Computed values

compound	symmetry	theory	result
CaCdPH	P63mc, no. 186	SevenNet-l3i5 (machine-learned potential)	modulus of rigidity (Hill average) 26.81 GPa; Young's modulus (Voigt–Reuss–Hill average) 68.77 GPa; single-crystal elastic constant C11 92.35 GPa; single-crystal elastic constant C12 33.83 GPa; single-crystal elastic constant C13 37.56 GPa; single-crystal elastic constant C33 73.85 GPa
V7Ni	Im-3m	PET-OMat-S (machine-learned potential)	modulus of rigidity (Hill average) 31.73 GPa; Young's modulus (Voigt–Reuss–Hill average) 89.94 GPa; single-crystal elastic constant C11 279.5 GPa; single-crystal elastic constant C12 132.7 GPa; single-crystal elastic constant C44 16.65 GPa; Hill-averaged Poisson ratio 0.417
TaMoRuRh5	Pmm2	SevenNet-0 (machine-learned potential)	modulus of rigidity (Hill average) 58.15 GPa; Young's modulus (Voigt–Reuss–Hill average) 161.7 GPa; Hill-averaged Poisson ratio 0.390; polycrystalline P-wave velocity 5.069 km/s; polycrystalline transverse sound velocity 2.152 km/s; Debye characteristic temperature from elastic data 295.3 K
Ta3Co7MoAl intermetallic	P3m1, no. 156	EAM (force field)	modulus of rigidity (Hill average) 46.94 GPa; Young's modulus (Voigt–Reuss–Hill average) 128.5 GPa; single-crystal elastic constant C11 251.4 GPa; single-crystal elastic constant C12 128.3 GPa; single-crystal elastic constant C13 120.1 GPa; single-crystal elastic constant C33 231.4 GPa